Simulation summary

1. WC-type vanadium nitride, (11-20) surface plane: r²SCAN E_vac − EF 4.18 eV; vs lab value: VN (Fm-3m): work function = 2.75 eV (thermionic emission)
2. perovskite holmium chromite: PBEsol+U (remark: without LO-TO splitting) highest phonon wavenumber at q = 0 (without LO–TO splitting) 695 cm⁻¹